Task: estimate the DFT-PBEsol result for fcc Cu Σ9 (221)[1-10] symmetrical tilt grain boundary with Pb impurity (1 solute atom per 0.77 nm²) (remark: the same calculation in r2SCAN missed its lab check).
Answer: impurity segregation energy from substitutional solution in bulk copper, energetically most favourable site (negative if bound) -0.58 eV